{"formula": "monoclinic RbKAuP (rubidium potassium gold phosphide)", "sg": "P2_1/m", "xc": "MVS", "remark": "doubtful", "mh* (harmonic average over directions) [m0]": 1.760}
{"formula": "Cs2NaLi2Br5", "sg": "P1", "case": "-1.5% uniaxial strain along [100]", "xc": "evGW0@r2SCAN", "calculated bandgap energy [eV]": 7.13}
{"formula": "tetragonal CS2 (carbon disulfide)", "sg": "P4_2/mnm", "xc": "r2SCAN+rVV10", "calculated density [g/cm3]": 1.596, "mean nearest-neighbor separation [Å]": 1.552, "cell parameter a [Å]": 5.242, "unit cell dimension c [Å]": 5.764, "average distance from the S site to its first coordination shell [Å]": 1.552, "experimental value": "CS2 (phase not stated): density 1.5539 g/cm³ (157.5 K)"}
{"formula": "Bi9Se4S2", "sg": "P-1", "xc": "PET-OMAD-S (machine-learned potential)", "enthalpy of formation [eV atom⁻¹]": -0.23}
{"formula": "trigonal C4 Mo1 Nb1 Si2", "sg": "P3m1", "xc": "LDA", "remark": "doubtful: it includes the strain energy of another functional's geometry", "enthalpy of formation [eV atom⁻¹]": 0.25}
{"formula": "AlGa", "sg": "R-3m", "case": "-0.5% biaxial strain in the (0001) plane", "xc": "OFR2", "remark": "doubtful: the k-mesh, or the interpolation on it, may be too coarse", "cell volume per atom [Å^3/atom]": 16.3}
{"formula": "La3AgO6", "sg": "P2/m", "case": "on the lattice of La3CuO6", "xc": "evGW0@r2SCAN", "calculated bandgap energy [eV]": 3.00}
{"formula": "trigonal C4 Hf1 Nb1 Si2", "sg": "P3m1", "xc": "LAK", "mean density of states in a window of roughly ±0.2 eV centred on EF [states/eV per atom]": 0.350}
{"formula": "rhombohedral ordered Cd0.6Mg0.4Te", "sg": "R3m", "xc": "r²SCAN", "electron effective mass [m0]": 0.13}
{"formula": "monoclinic Au8Zn2Mg intermetallic", "sg": "C2/m", "xc": "r²SCAN", "calculated bandgap energy [eV]": 0.00}
{"formula": "BaSiO3", "sg": "P212121", "xc": "r2SCAN-L", "absorption edge at α = 10 μm⁻¹ [eV]": 6.165, "589 nm reflectivity [%]": 7.549, "refractive index n (λ = 589 nm)": 1.758, "589 nm extinction coefficient": 0.000, "refractive index n (λ = 193 nm)": 2.269, "193 nm extinction coefficient": 0.258, "experimental value": "refractive index 1.67"}
{"formula": "Ag2Cu4Pt", "sg": "Imm2", "xc": "PET-OMAD-S (machine-learned potential)", "bulk modulus [GPa]": 153}